Computed values

Rb2KSbF6 in #146 by DFT (r2SCAN) => hole effective mass in the ab plane 14 m_0, hole mass parallel to the c-axis 12 m_0
Ge3TeSe2 in #36 by r2SCAN+rVV10 => mh* along a 0.50 m_0, m*h,b 0.51 m_0, hole mass parallel to the c-axis 1.2 m_0
Sr2AlSiP in #11 by r2SCAN+rVV10 => m*h,b 0.13 m_0, hole eff. mass (8° from c) 0.85 m_0, effective hole mass along a direction tilted 8° from the normal to the b–c plane 2.1 m_0
ZnSeO4 in #31 by DFT (r2SCAN) => mh* along a 2.3 m_0, hole mass parallel to the c-axis 4.9 m_0, m*h,b 5.2 m_0
Li2B4O7 in #110 by DFT (r2SCAN) => hole effective mass in the ab plane 6.7 m_0, hole mass parallel to the c-axis 20 m_0
C21H23NO5S in #1 by r2SCAN+rVV10 => hole effective mass mh* at 6° to the [111] axis 4.2 m_0, hole effective mass mh* at 15° to the [1−10] axis 25 m_0
MgNpO4 in #65 by DFT (r2SCAN) => mh* along a 19 m_0, hole mass parallel to the c-axis 26 m_0, m*h,b 35 m_0
BaCuSbSe3 in #11 by r2SCAN+rVV10 => m*h,b 0.49 m_0, hole effective mass mh* at 6° from [100] 25 m_0
Li4Y3BiS8 in #166 by DFT (r2SCAN) => hole effective mass in the ab plane 0.64 m_0, hole mass parallel to the c-axis 1.2 m_0
MnTeO3 in #62 by r2SCAN+U => m*h,b 2.2 m_0, mh* along a 2.7 m_0, hole mass parallel to the c-axis 3.4 m_0
NaIn2CrCl6 in P21/c by r2SCAN+U+rVV10 => mh* (2° from c*) 1.3 m_0, m*h,b 3.6 m_0, hole effective mass mh* at 2° from [100] 4.8 m_0
La2MgMoO6 in #2 by r2SCAN+U => effective mass of holes at 17° to the b-axis 9.7 m_0, mh* (12° from c*) 15 m_0, hole effective mass mh* at 14° from [100] 30 m_0
Bi4B6O15 in #15 by DFT (r2SCAN) => m*h,b 5.4 m_0, hole effective mass mh* at 8° to the [10−1] axis 8.6 m_0, hole effective mass mh* at 19° to the [101] axis 15 m_0
Ba4Ta2O9 in #176 by DFT (r2SCAN) => hole effective mass in the ab plane 6.7 m_0, hole mass parallel to the c-axis 6.2 m_0
Na4CuAgP2 in #12 by DFT (r2SCAN) => mh* (4° from c*) 0.41 m_0, m*h,b 0.99 m_0, hole effective mass mh* at 4° from [100] 1.5 m_0
Sr7Ir4O19 in #2 by DFT (r2SCAN) => mh* (15° from c*) 14 m_0, hole effective mass mh* at 3° to the [110] axis 26 m_0